DFT results

crystal  functional  inversion energy by G0W0 (negative if inverted) [eV]  margin of the class by G0W0 [eV]  lasting inversion energy by G0W0 [eV]
full-Heusler Li2TlBi  G₀W₀@HSE06 with spin-orbit coupling  -0.40  0.40  0.00